Calculated properties

We ran RS-DDH on SnO (Pmn21) (-1.5% biaxial strain in the (100) plane, other dimensions held) and found that its calculated lowest direct band-gap energy E_dir is 2.713 eV. Measurements on unstrained SnO (P4/nmm) find a smallest direct gap of 2.27 eV.
When GaSbO4 (C2/m) is calculated with HSE, the calculated lowest direct band-gap energy E_dir is 3.333 eV.
We ran vdW-DF-cx on Ba2HfOS3 (Immm) ((001) in-plane biaxial strain of +1%) and found that its calculated lowest direct band-gap energy E_dir is 1.561 eV.
We ran DSH on Ruddlesden-Popper Sr2TiO4 (I4/mmm) (+4.5% shear strain between [110] and [001]) and found that its calculated lowest direct band-gap energy E_dir is 4.902 eV.
When Hg2Zn5S7 (I-4m2) is calculated with HSE, the calculated lowest direct band-gap energy E_dir is 1.744 eV and the orientationally averaged effective hole mass (harmonic average) is 0.512 m_e.
We ran HISS on C14H12F12I2N2 (P-1) (P = 6 GPa) and found that its calculated lowest direct band-gap energy E_dir is 5.539 eV.
When TiSnPtSe6 (R3) (at 1 GPa) is calculated with HSEsol, the calculated lowest direct band-gap energy E_dir is 0.910 eV.
When fergusonite LuTaO4 (C2/c) ((001) in-plane biaxial strain of +1%) is calculated with GGA-PBEsol, the calculated lowest direct band-gap energy E_dir is 4.084 eV.
When C9H11NO3 (P1) (P = 1 GPa) is calculated with evGW0@r2SCAN, the calculated lowest direct band-gap energy E_dir is 6.077 eV.
We ran GGA-PBEsol on Pb2ZrTiO6 (Pmm2) and found that its calculated lowest direct band-gap energy E_dir is 2.284 eV.
We ran HSE on Cs4CdZnSi2 (C2/m) and found that its calculated lowest direct band-gap energy E_dir is 0.846 eV.
When Sr3N2 (C2/m) is calculated with r2SCAN-L, the calculated lowest direct band-gap energy E_dir is 1.018 eV.